Computed values

We ran r²SCAN on orthorhombic Ra$_{2}$PoF$_{8}$ [Imm2, no. 44] and found that its conduction-band effective mass along a is 2.0 m0, its electron effective mass m$_{e}$* along the c direction is 2.8 m0 and its electron effective mass along the b axis is 22 m0.

When monoclinic RbLiAg$_{2}$Te$_{2}$ [C2/m, no. 12] is calculated with r2SCAN+rVV10, the electron mass 7° off the ab-plane normal is 0.16 m0, the electron mass 7° off the a-axis is 0.32 m0 and the electron effective mass along the b axis is 0.71 m0.